DFT (r2SCAN) predicts that PtPdV₆Ge₄ (platinum palladium vanadium germanide) (space group Pm, #6) has a ρ of 8.830 g/cm³, an average distance from each atom to its closest neighbor of 2.513 Å, a lattice constant a of 5.287 Å, a unit cell dimension b of 4.130 Å, a cell parameter along the c axis of 7.755 Å and a β (conventional cell) of 94.42 deg.
DFT (r2SCAN) gives Ga4P3Bi (space group P-43m) a ρ of 5.295 g/cm³, an average distance from each atom to its closest neighbor of 2.433 Å, a lattice constant a of 5.669 Å and an average bond length from P to its 4 closest atoms of 2.409 Å.
DFT (r2SCAN) gives Zr₂TaNb₂VN₂ (space group I4mm, #107) a ρ of 8.786 g/cm³, an average distance from each atom to its closest neighbor of 2.287 Å, a lattice constant a of 4.653 Å, a cell parameter along the c axis of 21.93 Å, an average nearest-neighbor distance for tantalum atoms of 2.428 Å and an average nearest-neighbor distance for vanadium atoms of 2.380 Å.
DFT (r2SCAN) gives Co₄BC (space group Fdd2, #43) a ρ of 7.919 g/cm³, an average distance from each atom to its closest neighbor of 1.884 Å, a lattice constant a of 8.228 Å, a unit cell dimension b of 8.970 Å, a cell parameter along the c axis of 5.877 Å and an average bond length from C to its 6 closest atoms of 1.893 Å.